First-principles data

CrNbPt₆ (space group P-6m2); GGA-PBEsol; spin polarization near E_F 42.10 %; Hill-averaged shear modulus G_H 93.62 GPa; aggregate Young's modulus Y (VRH) 251.6 GPa; C11 416.2 GPa; C12 187.5 GPa; C13 198.7 GPa
Hf2SnS5Se (space group P3m1); LDA; V/N 21 Å^3/atom
CSi3 (space group P-4m2); r²SCAN; V/N 15 Å^3/atom
Ga₂GdLaNi₄ (space group P-6m2), at 12 GPa; PET-OMat-S (machine-learned potential); V/N 16 Å^3/atom
AgLaSe₃Sr (space group C2/m), +0.75% biaxial strain in the (010) plane; PBEsol+D3(BJ); calculated minimum direct energy gap 0.925 eV
CoO₄PtZn (space group Imma); GGA-PBEsol (remark: doubtful); unit-cell parameter c 8.713 Å
ordered Ta₀.₅Nb₀.₅C (space group Cm); PET-OMAD-S (machine-learned potential); formation energy per atom -0.7 eV/atom
LaMnNP (space group P4/nmm); GGA-PBEsol; softest optical mode frequency at q = 0 (negative if unstable) 111.6 cm-1
Br₇CuRb₂ (space group I4/mmm); M06-SX; calculated minimum direct energy gap 1.667 eV
ordered CrSeCl₀.₅I₀.₅ (space group Pmm2); r²SCAN; hole effective mass (harmonic mean over directions) 0.400 mₑ; maximum site-projected spin moment 3.152 μB
Co₂Pd₇ (space group P-31m); MACE-MPA-0 (machine-learned potential) (remark: without LO-TO splitting); ω_max(Γ) 214 cm-1
Fe2VCSn (space group P4/mmm); PET-OMat-S (machine-learned potential) (remark: not the ground state); V/N 12 Å^3/atom